First-principles data

r²SCAN gives BaMoF6 (space group No. 148) (remark: doubtful: the run may have ended in a false, metastable or unconverged electronic or spin state) a density of states N(E) averaged over approximately EF ± 0.2 eV of 0.745 states/eV per atom.